DFT (PBEsol) run on Ge(110) slab with H atoms on the remaining surface sites, band of the Ge-H stretch of GeH bonded to three Ge (2 modes per cell) at the reacting site after the step AsH3(g) → AsH2* + H* (at two bonded surface atoms (bare Ge and bare Ge)), in-plane cell area of 1.4 nm² (remark: the product may have lower forms) finished: intensity-weighted mean harmonic frequency = 1981 cm-1
DFT (PBEsol) run on hydroxylated (101) face of α-cristobalite SiO2 with 4.9 OH nm⁻² present as single silanols, band of the antisymmetric deformation of CH3 bonded to N (8 modes per cell) at the reacting site after the step O-H* + HfCp(NMe2)3 → O-Hf(C5H5)(NMe2)2* + HNMe2, in-plane cell area of 1.6 nm² (remark: such values missed their lab check in r2SCAN+rVV10; the product may have lower forms) finished: intensity-weighted mean harmonic frequency = 1415 cm-1
DFT (PBEsol) run on otherwise H-covered Si(001)-2×1, band of the Ge-C stretch of CH3 bonded to Ge (mixed with the motion of the slab's own bonds; one mode per cell) at the reacting site after the step SiH3CH3(g) → SiH3* + CH3* (at the two atoms of one dimer (bare Ge and bare Ge)), 2.4 nm² cell (remark: the product may have lower forms) finished: harmonic frequency = 562 cm-1
DFT (r2SCAN) run on 4H-SiC, nearest-neighbor Si_C–H_i pair, 4H polytype, charge -1, Cs symmetry, local vibrational mode: the 2nd highest of 3 finished: harmonic vibrational frequency = 1461 cm-1, harmonic wavenumber with deuterium substituted for the hydrogen atom of the defect = 1076 cm-1
ωB97X-D3(BJ) run on gaseous CdI2⁺, doublet, cation of: cadmium diiodide finished: harm. freq. (mode 1/4, ascending) = 42 cm-1, harm. freq. (mode 2/4, ascending) = 43 cm-1, harm. freq. (mode 3/4, ascending) = 128 cm-1, harm. freq. (mode 4/4, ascending) = 274 cm-1
rev-vdW-DF2 run on β-Si3N4(0001) with 6.0 NH2 and 6.0 NH per nm², band of the antisymmetric C-H stretch of CH3 bonded to N (the 2nd highest in wavenumber of 3 such; one mode per cell) at the reacting site after the step N-H* + HfCp(NMe2)3 → N-Hf(C5H5)(NMe2)2* + HNMe2, 1.5 nm² cell (remark: such values missed their lab check in r2SCAN+rVV10; the product may have lower forms) finished: harmonic frequency = 2983 cm-1
RPBE at r²SCAN's lattice run on beta-Ga2O3, nearest-neighbor Sn_Ga–H_i pair, charge 0, at a 6-fold site of Ga, Cs symmetry, local vibrational mode: the highest of 3, an asymmetric Ga-H-Ga stretch finished: harmonic vibrational frequency = 1641 cm-1
DFT (PBEsol) run on hydroxylated alpha-Al2O3 (0001) carrying 15.3 × 10¹⁴ bridging OH/cm², band of the bend of OH bonded to two Al (the higher in wavenumber of 2 such; 4 modes per cell) at the reacting site before the step O-H* + Hf(OMe)4 → O-Hf(OMe)3* + MeOH, in-plane cell area of 1.4 nm² (remark: such values missed their lab check in r2SCAN+rVV10) finished: intensity-weighted mean harmonic frequency = 920 cm-1
rev-vdW-DF2 run on hydroxylated m-ZrO2(-111) with 2.3 terminal OH, 2.3 bridging OH and 2.3 adsorbed H2O per nm², band of the O-H stretch of hydrogen-bonded OH2 bonded to Zr (3 modes per cell), in-plane cell area of 1.3 nm² (remark: such values missed their lab check in r2SCAN+rVV10) finished: intensity-weighted mean harmonic frequency = 2789 cm-1
RPBE at r²SCAN's lattice run on wurtzite AlN in P63mc, nearest-neighbor Zn_Al–H_i pair, charge 0, C3v symmetry, local vibrational mode: the only one, mainly a stretch of N-H finished: harmonic vibrational frequency = 3443 cm-1
r²SCAN+rVV10 run on hydroxylated monoclinic HfO2(-111) slab carrying 2.3 bridging and 2.3 terminal OH groups per square nanometer, band of the bend of CH bonded to two C (mixed with the C-C stretch of CH bonded to two C; the highest in wavenumber of 9 such; one mode per cell) at the reacting site after the step OH* + aniline → NHPh* + H2O, in-plane cell area of 1.3 nm² (remark: such values missed their lab check in r2SCAN+rVV10; the product may have lower forms) finished: harmonic frequency = 1511 cm-1, ω_harm (D in place of H) = 1402 cm-1
ωB97X-D3(BJ) run on gaseous TiClBr2⁺, singlet, cation of: dibromochlorotitanium finished: harm. freq. (mode 1/6, ascending) = 83 cm-1, harm. freq. (mode 2/6, ascending) = 101 cm-1, harm. freq. (mode 3/6, ascending) = 112 cm-1, harm. freq. (mode 4/6, ascending) = 364 cm-1, harm. freq. (mode 5/6, ascending) = 475 cm-1, harm. freq. (mode 6/6, ascending) = 567 cm-1
rev-vdW-DF2 run on hydrogen-covered (100) face of Si0.5Ge0.5 (2×1 phase, one H bound to each dimer atom), band of the bend of SiH bonded to three Ge (one mode per cell), in-plane cell area of 1.2 nm² (remark: one random arrangement of the alloy) finished: harmonic frequency = 574 cm-1
RPBE at r²SCAN's lattice run on sinoite (Si2N2O), point defect N_O, charge -1, Cs symmetry, local vibrational mode: the highest of 2, an asymmetric Si-N-Si stretch (remark: its lab check passed, but had no case like this) finished: harmonic vibrational frequency = 1263 cm-1